formula	symmetry	system	theory	result
rhombohedral Mo6CaS8	R-3	-	GFN1-xTB (tight binding)	density of states N(E) averaged over approximately EF ± 0.4 eV 0.558 states/eV per atom
orthorhombic Zr3Ti4N7	Immm	-1% equibiaxial strain in (100)	DFT-PBE	density of states N(E) averaged over approximately EF ± 0.4 eV 0.390 states/eV per atom; E(ε) − E(0) 3.793 meV atom⁻¹; mean in-plane stress (negative in compression) -5.583 GPa